First-principles data

atomic H adsorbed on Si-terminated CoSi2(111) precovered with 3.4 (EtCp) per nm², slab area 1.49 × 10⁻¹⁴ cm² per cell; rev-vdW-DF2 (remark: the layer has a lower arrangement that the search missed); shortest adsorbate-to-substrate H–Co bond distance: 1.55 Å; shortest adsorbate-to-substrate H–Si bond distance: 1.81 Å